c-In2O3, Mg replacing In, charge 0, spin 1/2, on the In site with 6 O at a mean 2.19 Å, about C2 symmetry, nucleus: In with 6 O at 2.12 to 2.24 Å, 4.45 Å from the atom with the most spin, mean of 2 alike | hybrid DFT (HSE06) (remark: a lower, rearranged state exists; the isotropic part lacks core polarization) | isotropic ¹¹⁵In hyperfine coupling a: -8.56 MHz | axial ¹¹⁵In hyperfine coupling b (A∥ = a + 2b): 0.18 MHz
InGaZnO4 in P2/m, Hf replacing In next to an O interstitial, Ga and Zn ordered in rows, charge 0, spin 1/2, on the In site with 6 O at a mean 2.19 Å, about Cs symmetry, nucleus: In with 6 O at 2.09 to 2.25 Å, 4.45 Å from the atom with the most spin, mean of 2 alike | r2SCAN on HSE06 geometries (remark: this charge is never the stable one; the isotropic part lacks core polarization) | isotropic ¹¹⁵In hyperfine coupling a: 20.3 MHz | axial ¹¹⁵In hyperfine coupling b (A∥ = a + 2b): 2.11 MHz